DFT results

Formula & Theory & Remark & Result \\
\hline
amorphous 48.8HfO$_{2}$–34.9ZrO$_{2}$–16.3La$_{2}$O$_{3}$ (mol%) & r²SCAN with HSE06's shift & a learned potential made the glass & calculated Tauc gap 5.28 eV; refractive index (633 nm) 2.092 \\
amorphous 72.4Al$_{2}$O$_{3}$–27.6SiO$_{2}$ (mol%) & r²SCAN+rVV10 & a learned potential made the glass & volumetric mass density 3.008 g/cm^3; Young's modulus 136 GPa; mean number of nearest neighbours around a cation 4.48; average bond length 1.780 Å; formation energy E$_{f}$ -3.16 eV per atom \\
amorphous Si$_{0.55}$Al$_{0.32}$La$_{0.13}$O$_{1.427}$N$_{0.232}$ & r2SCAN & a learned potential made the glass & total dielectric constant (electronic + ionic) 8.59 \\
amorphous 57.5In$_{2}$O$_{3}$–42.5GeO$_{2}$ (mol%) & r²SCAN with HSE06's shift & a learned potential made the glass & calculated Tauc gap 2.38 eV; refractive index (633 nm) 2.025 \\
amorphous Si39Ge35B26 oxide & r²SCAN+rVV10 & a learned potential made the glass & volumetric mass density 2.744 g/cm^3; Young's modulus 48.4 GPa; mean number of nearest neighbours around a cation 3.75; average bond length 1.615 Å; formation energy E$_{f}$ -2.40 eV per atom \\
amorphous C$_{69}$H$_{31}$ (2.788 g/cm3) & r²SCAN+rVV10 & a learned potential made the glass & Young's modulus 543 GPa; mean coordination number ⟨r⟩ 3.76; average bond length 1.501 Å; formation energy E$_{f}$ 0.364 eV per atom; pressure (−Tr(σ)/3) 32 GPa \\
amorphous 37.9La$_{2}$O$_{3}$–57.1ZrO$_{2}$–5Ta$_{2}$O$_{5}$ (mol%) & r2SCAN & a learned potential made the glass & total dielectric constant (electronic + ionic) 24.2 \\
amorphous 26.5B$_{2}$O$_{3}$–52.9MgO–20.6Al$_{2}$O$_{3}$ (mol%) & r²SCAN with HSE06's shift & a learned potential made the glass & calculated Tauc gap 5.83 eV; refractive index (633 nm) 1.607 \\
amorphous Si$_{0.61}$La$_{0.39}$O$_{1.381}$N$_{0.283}$ & r²SCAN+rVV10 & a learned potential made the glass & volumetric mass density 4.322 g/cm^3; Young's modulus 84.4 GPa; mean number of nearest neighbours around a cation 5.28; average bond length 2.131 Å; formation energy E$_{f}$ -2.97 eV per atom \\
amorphous Al$_{0.59}$Si$_{0.41}$O$_{0.749}$N$_{0.638}$ & r2SCAN & a learned potential made the glass & total dielectric constant (electronic + ionic) 8.69 \\
amorphous 71.3SnO$_{2}$–14.9In$_{2}$O$_{3}$–13.8ZnO (mol%) & r²SCAN+rVV10 & a learned potential made the glass & volumetric mass density 6.539 g/cm^3; Young's modulus 120 GPa; mean number of nearest neighbours around a cation 5.65; average bond length 2.086 Å; formation energy E$_{f}$ -1.74 eV per atom \\
amorphous 24.2Ta$_{2}$O$_{5}$–36MgO–32.3TiO$_{2}$–7.5HfO$_{2}$ (mol%) & r²SCAN+rVV10 & a learned potential made the glass & volumetric mass density 6.120 g/cm^3; Young's modulus 114 GPa; mean number of nearest neighbours around a cation 5.57; average bond length 1.996 Å; formation energy E$_{f}$ -3.15 eV per atom \\
amorphous Si93Zr7 oxynitride with 20% N & r²SCAN with HSE06's shift & a learned potential made the glass & calculated Tauc gap 4.05 eV; refractive index (633 nm) 1.641 \\
amorphous 65MgO–35SiO$_{2}$ (mol%) & a learned potential & - & volumetric mass density 2.784 g/cm^3; number density n 83.43 atoms/nm³; mean cation co-ordination number 4.575 \\
amorphous Si12Te88 & r²SCAN with HSE06's shift & a learned potential made the glass & refractive index (1550 nm) 4.280 \\
amorphous Ti75Si15Al10 oxide & r²SCAN with HSE06's shift & a learned potential made the glass & calculated Tauc gap 4.11 eV; refractive index (633 nm) 2.182 \\
amorphous Ta74Hf26 oxide & r2SCAN & a learned potential made the glass & total dielectric constant (electronic + ionic) 20.2 \\
amorphous Ge$_{18}$Si$_{14}$Te$_{55.8}$Se$_{12.2}$ & a learned potential & - & volumetric mass density 4.653 g/cm^3; number density n 28.64 atoms/nm³; average coordination 2.691 \\
amorphous Al73Hf27 oxynitride with 46% N & r²SCAN+rVV10 & a learned potential made the glass & volumetric mass density 5.448 g/cm^3; Young's modulus 177 GPa; mean number of nearest neighbours around a cation 4.66; average bond length 1.946 Å; formation energy E$_{f}$ -2.41 eV per atom \\
amorphous 35.1In$_{2}$O$_{3}$–33.8ZnO–17.6ZrO$_{2}$–13.5SnO$_{2}$ (mol%) & r²SCAN+rVV10 & a learned potential made the glass & volumetric mass density 6.421 g/cm^3; Young's modulus 115 GPa; mean number of nearest neighbours around a cation 5.48; average bond length 2.118 Å; formation energy E$_{f}$ -2.02 eV per atom \\
amorphous Si64B24Al7Zn5 oxide & r²SCAN with HSE06's shift & a learned potential made the glass & calculated Tauc gap 6.88 eV; refractive index (633 nm) 1.479 \\
amorphous As$_{17}$Sb$_{7}$S$_{47}$Se$_{29}$ & r2SCAN & a learned potential made the glass & total dielectric constant (electronic + ionic) 8.80 \\
amorphous Sb$_{43}$Ge$_{10}$Te$_{47}$ & r²SCAN with HSE06's shift & a learned potential made the glass; this method failed a lab check: Tauc gap, between like materials & calculated Tauc gap 0.420 eV \\
amorphous 49.3Al$_{2}$O$_{3}$–50.7SiO$_{2}$ (mol%) & HSE06 & a learned potential made the glass & calculated band gap including tail states 5.55 eV \\